According to r²SCAN, GaN (P63mc) (wurtzite structure, in compression along [10-10], other stresses relaxed) has a length of the most stretched Ga–N bond at 10% compressive strain of 1.935 Å, a length of the most stretched Ga–N bond at 12% compressive strain of 1.936 Å, a length of the most stretched Ga–N bond at 14% compressive strain of 1.940 Å, a length of the most stretched Ga–N bond at 16% compressive strain of 1.945 Å and a length of the most stretched Ga–N bond at 17% compressive strain of 1.949 Å.